First-principles data

We ran r²SCAN on BaCu2SnS4 (P3121) (at 300 K) and found that its a-axis lattice thermal conductivity of a single 100 nm grain is 1.2 W/m-K, its intragrain lattice thermal conductivity along b for a grain size of 100 nm is 1.2 W/m-K and its lattice thermal conductivity along the c axis within a single 100 nm grain is 1.1 W/m-K.
We ran r²SCAN on AgCuHgSiS4 (I-4) and found that its Δa/a0 in percent at a ΔV/V0 of 1% is 0.29 and its percent change in lattice parameter c per 1% change in volume is 0.43.
We ran r²SCAN on fergusonite GdO4Ta (No. 15) and found that its average linear thermal expansivity at T = 300 K is 8.3 ppm/K, its average linear CTE (300–1000 K) is 9.4 ppm/K, its mean linear CTE at 300 K (full QHA) is 9.0 ppm/K, its Gruneisen constant at 300 K is 1.52, its thermal pressure coefficient at 300 K is 3.8 MPa/K and its zero-point lattice expansion ΔV/V is 0.59 % of volume.
When CsGa3S5 (No. 14) (300 K) is calculated with r2SCAN+rVV10, the frequency below which phonons contribute 50% of κL in 100 nm grains is 32 cm-1 and the frequency below which phonons contribute 90% of κL in 100 nm grains is 149 cm-1.
We ran r2SCAN+rVV10 and r2SCAN on Ag2H12N4O4S (No. 114) and found that its maximum longitudinal piezoelectric coefficient e33* is 0.04 C/m², its maximum longitudinal piezoelectric strain coefficient is 1.8 pC/N, its maximum shear piezoelectric response d_shear is 3.3 pC/N, its magnitude of dh is 0.0 pC/N, its longitudinal piezoelectric g constant maximised over direction is 38.2 mV m/N and its maximum thickness-mode electromechanical coupling coefficient k_t² is 0.1 %.
When the P 2p3/2 core level of GaAlP2 (R3m) is calculated with HSE06, the binding energy with respect to the top of the valence band is 127.65 eV.
We ran r²SCAN on Ge2P2S6 (No. 14) (300 K) and found that its median group velocity vg of the heat carriers in the direction of maximum thermal conductivity is 2.0 km/s and its median τ of heat-carrying phonons along the κ_max direction is 16 ps.
When AgMnO4Pd (No. 74) is calculated with HSE06, the high-frequency relative permittivity is 7.50, the refractive index (RI) is 2.74, the Δn is 0.410, the below-bandgap Fresnel reflectance is 0.216 and the electronic polarizability is 13.9 Å³ per formula unit.